| compound | case | functional | remark | total electron impact ionisation cross-section at 70 eV [Å²] | total electron impact ionisation cross-section at 100 eV [Å²] | total electron impact ionisation cross-section at 200 eV [Å²] | total electron impact ionisation cross-section at 500 eV [Å²] | total electron impact ionisation cross-section at 1000 eV [Å²] |
|---|---|---|---|---|---|---|---|---|
| gaseous RuH2(CO)3 | name: tricarbonyldihydridoruthenium | binary-encounter-Bethe (BEB) theory on G0W0 levels//ωB97X-D3(BJ) | not checked against measurements | 15.6 | 15.6 | 13.1 | 8.03 | 4.96 |